Calculated properties

Crystal & Symmetry & System & Functional & Theoretical band gap [eV] \\
\hline
MgPbO2 & P4mm & on the lattice of MgSnO2 & HSE06@PBE & 2.91 \\